Simulation summary

Formula; Space group; Case; Method; Change of the cell's net moment with one C atom added [μB]
CaFeO2; P-421m; interstitial C; r2SCAN+U; 2
monoclinic tridymite (SiO2); Cc; interstitial C; r²SCAN; 0.00
CaGd4O7; P-1; interstitial C; r²SCAN; 0.00